DFT results

Mn replacing Ni at a (110) twin boundary in NiSi (MnP-type), number of solute atoms per unit GB area = 1.47 nm⁻² by GGA-PBEsol (remark: not checked against measurements) => E_seg at the most stable site vs. the same site type in bulk NiSi (negative if bound) -0.09 eV